| formula | space group | system | method | remark | result |
|---|---|---|---|---|---|
| O-vacancy defect in an a-In-Sb-O film composition of In:Sb = 5:1 (atomic) | - | averaged across sites, E_F at the CBM, relative to half the O2 energy | r²SCAN | a learned potential made the glass; not checked against measurements | formation energy in charge state +2 2.18 eV |
| rhodium metal (Rh) | Fm-3m, #225 | interstitial N paired with Al substituting for Rh, supercell of 108 sites, pair distance 4.27 Å, 1 shared host neighbour, N with 6 neighbouring Rh | PBEsol on rescaled r²SCAN geometries | not checked against measurements | binding energy (positive for attraction) 0.057 eV |
| MgZn3Se4 | P-43m | Rh on Zn's site, an ordered alloy | DD-RSH-CAM | less sure for a partly filled d or f shell; a charge may not be stable | ε(+/2+) − E_v 0.03 eV; E_c − ε(+/2+) 3.34 eV |
| In-for-As substitution near the interface of HfO2 with In-terminated InAs(001) | - | 5.0 Å into the InAs from interface 2, the lower cation-terminated (001) face of InAs against HfO2, at a site bonded to 4 In | HISS | one site in one model; one charge is only metastable; the same calculation in HSE06 missed its lab check | +2/+1 trap level above the InAs valence band edge -0.02 eV; -1/-2 trap level above the InAs valence band edge 0.92 eV |
| Sc/Mo co-doped tetragonal ZrO2 (P42/nmc) with 12.5% Sc and 6.25% Mo on the cation sites | - | stress-free, Zr26Sc4Mo2O64 SQS supercell, one configuration | r²SCAN+rVV10 | this method missed its lab check | mean static dielectric constant at fixed strain 36.9; smallest principal component of the clamped static dielectric tensor 22.4; intermediate principal static κ at fixed strain 41.5; largest principal static relative permittivity ε^S 46.7 |
| amorphous InGaO_x (In/Ga = 2/1) | - | O atom (bonded to 3 In and 1 Ga; 3.03 Å from the defect) at interstitial H (charge -1; as a hydroxyl; nearest metals In at 2.5 Å, Ga at 2.6 Å, In at 2.6 Å, In at 2.7 Å and In at 3.3 Å) | r²SCAN | not checked against measurements; a learned potential made the glass; metals trap two of the electrons, and in HSE06 such forms are almost never as stable as charge +1; without the cell's charged background, about 0.2 eV higher per unit of positive charge; with the core hole its sign may differ | O 1s XPS binding energy shift (initial-state approximation) referenced to the mean of all O sites in the defect-free film 0.08 eV; initial-state O 1s core-level binding energy shift relative to the same atom in the defect-free structure 0.03 eV |
| elementary step AlH3(N(CH3)3)(ads) → AlH2(N(CH3)3)(ads) + H(ads) on Ir(111) bearing a Cl precoverage of 6.8 nm⁻² | - | slab area 1.03 × 10⁻¹⁴ cm² per cell | r²SCAN+rVV10//rev-vdW-DF2 | the same calculation in rev-vdW-DF2 missed its lab check on clean surfaces' barriers; the saddle has no imaginary mode on a rigid slab | energy of the activated complex relative to the reactant in the gas phase -5.23 eV |
| CH2CH* → CH2* + CH* on Al-terminated NiAl(100) | - | - | harmonic transition-state theory on optB88-vdW//rev-vdW-DF2 | the same calculation in rev-vdW-DF2 missed its lab check on barriers; only an estimate, as no saddle converged | log10 of the forward rate coefficient in s⁻¹ at 200 °C -1.2; log10 of the forward rate coefficient in s⁻¹ at 300 °C 1.2; log10 of the forward rate coefficient in s⁻¹ at 400 °C 3.0; log10 of the reverse rate constant in s⁻¹ at 300 °C, per site at unit coverages -4.2 |
| Ta3N5 | Cmcm | K on Ta's site, on the 8f site with 6 N neighbours at a mean 2.09 Å | DD-RSH-CAM | - | ε(2−/2+) − E_v 1.48 eV; E_c − ε(2−/2+) 0.83 eV; ε(4−/2−) − E_v 2.00 eV; E_c − ε(4−/2−) 0.31 eV |
| ideal fcc Cu crystal | - | T = 0 K, pulled ⊥ (410), fixed transverse lattice, no shear, minimal cell (no slip possible), σ > 0 in tension | RPBE | - | axial stress at an applied strain of 33.75% 19.0 GPa; axial stress at an applied strain of 34.5% 19.0 GPa; axial stress at an applied strain of 36% 18.9 GPa; axial stress at an applied strain of 39% 18.6 GPa; axial stress at an applied strain of 42% 18.2 GPa |
| low-cristobalite SiO2(101) with surface fluorine at an areal density of 4.9 nm⁻² | - | C atom (bonded to 3 H and Al; one of 2 alike) of intact adsorbed AlMe2(OiPr), adsorbed at an areal density of 0.61/nm² | r²SCAN on r²SCAN+rVV10 geometries | - | ground-state partial charge on C from Bader analysis -0.71 e; final-state partial charge on C from Bader analysis, including the charge of the core hole -1.38 e; Bader electrons gained by the adsorbate upon core-hole creation (overestimates the charge transfer) 0.07 |
| Cl-terminated Si0.5Ge0.5(100)-(2×1) surface with one Cl per dimer atom | - | etch step (*Si)GeCl3 + *Si-Cl → *Si-*Si + GeCl4(g), where the two that stay were already bonded before the step (GeCl4 leaving, with a neighbour's Cl; once the site has reacted with 2 Cl2), Ge site with initial d(Ge–Cl) = 2.17, 2.17, 2.17 Å and d(Ge–Si) = 2.52 Å, 1.22 nm² supercell | r²SCAN+rVV10 | not checked against measurements; includes the strain of a crowded layer; one random arrangement of the alloy; the atom is taken from another neighbour than the equation's | ΔE_rxn (separated products, best site found) 0.22 eV |
| bare GaN(10-10) | - | F atom (in F5W; bonded to W, and to Ga of the surface) of the adsorbed product of the step WF6 → WF5* + F*, coverage 1.01 per nm² | HSE06 ΔSCF on r²SCAN+rVV10 geometries | not checked against measurements; the product may have lower forms | F 1s XPS chemical shift referenced to the F atom bonded to W in the free WF6 molecule -2.63 eV |
| amorphous InGaO_x (In/Ga = 1/5) | - | O atom (of a hydroxyl; neighbours Ga at 1.88 Å (which has 5 O), Ga at 1.88 Å (4 O); H at 0.971 Å; 0.97 Å from the defect) at interstitial H (charge +1; as a hydroxyl; nearest metals Ga at 2.4 Å, Ga at 2.5 Å, Ga at 2.7 Å, Ga at 2.7 Å and In at 3.5 Å), 1 eV broadening, energies calibrated against the measured ZnO peak | r²SCAN with half a core hole | such values missed their lab check; a learned potential made the glass; includes a lasting rearrangement of the glass | leading-edge position of the O K-edge XAS at σ_abs = 0.25 Mb 535.27 eV; spectral centroid E_c of the oxygen K-edge absorption in the range 528 to 548 eV 540.63 eV; O K-edge NEXAFS peak energy (sole peak) 539.8 eV |
| SiO2/Al0.25Ga0.75N system (polar Al0.25Ga0.75N orientations) | - | added Si atom (bonded to 3 N at 1.89 to 1.95 Å; 0.5 Å into the Al0.25Ga0.75N from the interface at the metal face (0001) of Al0.25Ga0.75N) at a Ga dangling bond (backed by three N) with Si in place of the Ga (charge 0; 0.5 Å into the Al0.25Ga0.75N from the interface at the metal face (0001) of Al0.25Ga0.75N) in a stack | HSE | one small model of the interface | ground-state Si partial charge from intrinsic atomic orbitals 0.71 e |
| zircon-type ZrSiO4 | - | oxygen divacancy, charge -3, spin 1/2, about C1 symmetry, nucleus: O with 1 Si at 1.70 Å and 2 Zr at 2.10 to 2.20 Å, 3.8 Å from the atom with the most spin | HSE | - | ¹⁷O HFC principal value A_ii (lowest in magnitude) -12.0 MHz; ¹⁷O A-tensor eigenvalue of intermediate magnitude -12.2 MHz; ¹⁷O principal hyperfine coupling constant (largest in magnitude) -17.4 MHz; A_iso^core(¹⁷O) 0.98 MHz |
| reaction Cu(dmap)2* → Cu(CH3N(CH2)CH2CH(CH3)O)(dmap)* + H* on Al/Cu-terminated θ-CuAl2(101) | - | dmap: 1-dimethylamino-2-propoxide | harmonic transition-state theory on RPBE//rev-vdW-DF2 | the surface itself rearranges; it probably has a faster way to split | log10 of the reverse rate constant in s⁻¹ at 300 °C, per site at unit coverages -1.7 |
| the aqueous cleavage of the Zr-O bond of Zr(OH)3-OZr(OH)3 (a cluster model of ZrO2) by HF | - | 2 further explicit waters, etchant at 1 mol/L, a path on which the metal first binds the new group | ωB97M-V/SMD//B3LYP-D4 | this method missed its lab check; the metal has fewer neighbors than in many solids, so may react far more easily than its film; the metal may hold too few waters; ωB97M-V's barriers on metals are below measured ones; forms with a further bridge, which can be much lower, were left out | activation free energy at 25 °C (largest rise from the reactants or any earlier minimum) 56.1 kJ/mol; log10(k_Eyring/s⁻¹) per bond at 25 °C with 1 mol/L etchant 3.0 |
| the Si adatom on Ca/Si-terminated R-3m CaSi2(11-20) | - | top atoms shifted to the lowest form found in the cut's own cell | RPBE | not checked against measurements; may depend on the cell's size; uses lower magnetic states in which it wasn't relaxed; this form of the face wouldn't be stable in equilibrium | effective formation energy (stoichiometric bulk reference, 300 °C) 0.01 eV |
| rutile-type TiO2 with 2 La and 1 W substituted on the Ti sublattice per 16-formula-unit cell | - | most stable configuration found, fully relaxed cell, P1 symmetry | GGA-PBEsol | not checked against measurements; the rutile cell is partly reconstructed; the rutile cell can't hold a distortion that may lower it | theoretical bandgap 2.26 eV |
| ruthenium monosilicide (RuSi) | Pm-3m, #221 | isolated [110] nanowire with a diameter of 0.96 nm, made, wire stoichiometry Ru12Si12, 24 atoms in the 1D unit cell, temperature 300 K, axial current flow | r²SCAN | not checked against measurements | ballistic conductance G_b with E_F shifted by -0.2 eV 7.24 G₀; ballistic conductance G_b with E_F shifted by -0.1 eV 7.00 G₀; ballistic conductance G_b with E_F shifted by +0.1 eV 6.71 G₀; ballistic conductance G_b with E_F shifted by +0.2 eV 6.08 G₀ |
| reaction TiI4(g) + 3/2 Si2H6(g) → TiSi2(s) + SiI4(g) + 9/2 H2(g) | - | - | ωB97M-V with measured sublimation enthalpies and rev-vdW-DF2's formation energy of the solid | this method missed its lab check | change in enthalpy on reaction, ΔH, at 298 K -1.71 eV |
| non-crystalline Ga2O3 | - | O atom (bonded to 3 Ga; 3.06 Å from the defect) at an O vacancy holding one H (charge -1; as H on metal; the missing O was bonded to 3 Ga; nearest metals Ga at 1.4 Å, Ga at 1.7 Å, Ga at 2.1 Å, Ga at 3.1 Å and Ga at 3.5 Å) | LAK on r²SCAN geometries | such values missed their lab check; a learned potential made the glass; metals trap two of the electrons | oxygen-17 quadrupolar coupling C_Q 4.98 MHz |
| rutile-type TiO2 with 1 Bi and 1 Ta substituted on the Ti sublattice per 16-formula-unit cell | - | most stable configuration found, fully relaxed cell, P1 symmetry | GGA-PBEsol | not checked against measurements; the rutile cell can't hold a distortion that may lower it | lowest Γ-point optical phonon frequency (48-atom cell, no LO-TO splitting) 36 cm^-1; ω_max(Γ) (optical modes, 48-atom cell, no LO-TO splitting) 804 cm^-1 |